In at the Σ5 (310)[001] symmetric tilt grain boundary in bcc Mo, one solute atom per 0.78 nm² by RPBE (remark: the same calculation in r2SCAN missed its lab check) → E_seg,min (from a bulk Mo substitutional site, negative if bound) -0.62 eV